ordered InP$_{0.8}$Sb$_{0.2}$ [Imm2, #44] was studied in r2SCAN (remark: doubtful: the gap is so narrow that the bands may be inverted), where its hole mass (harmonic mean over directions) equals 0.306 m_e.
ordered Sr$_{0.8}$Ca$_{0.2}$Te [I4/mmm, #139] was studied in N12, where its hole mass (harmonic mean over directions) equals 0.341 m_e.
Within LDA, a 2D sheet of HgCa$_2$Br$_6$ [C2/m, #12] (4 layers) (remark: doubtful) is found to have a hole mass (harmonic mean over directions) of 0.791 m_e.
Within GAM, Zn$_2$Cd$_3$Te$_4$Se [Cm, #8] is found to have a hole mass (harmonic mean over directions) of 0.145 m_e and an energy of mixing from Cd3Zn2Se5 and Cd3Zn2Te5 in the Cm structure of 12.99 meV/atom.
Within rev-vdW-DF2, a sheet of Sc2S3 [P-3m1] (2 layers) is found to have a hole mass (harmonic mean over directions) of 1.056 m_e.
Within mTASK, GaInAg$_2$Mg$_4$S$_8$ [Amm2, #38] (remark: doubtful) is found to have a hole mass (harmonic mean over directions) of 5.338 m_e.
Within LDA, In$_2$S$_3$ (indium sulfide) [Pbam, #55] is found to have a hole mass (harmonic mean over directions) of 0.743 m_e.
HfCu$_2$S$_3$ [P2$_1$/m, #11] was studied in optB88-vdW, where its hole mass (harmonic mean over directions) equals 0.530 m_e.
CdCa$_2$I$_6$ [P$\bar{3}$1m, #162] was studied in r2SCAN+rVV10, where its hole mass (harmonic mean over directions) equals 0.717 m_e.
Cd1 Cl2 S1 Sn1 [#63] was studied in LDA, where its hole mass (harmonic mean over directions) equals 1.234 m_e, its shear modulus (Hill average) equals 18.44 GPa, its Young's modulus (Hill average) equals 48.20 GPa and its Poisson's ratio (Hill average) equals 0.307.
Within SG4, SnZnSiO$_5$ [C2/c, #15] (remark: doubtful) is found to have a hole mass (harmonic mean over directions) of 1.410 m_e.
Within BEEF-vdW, Rb$_2$TeBr$_4$I$_2$ [I4/m, #87] is found to have a hole mass (harmonic mean over directions) of 1.350 m_e.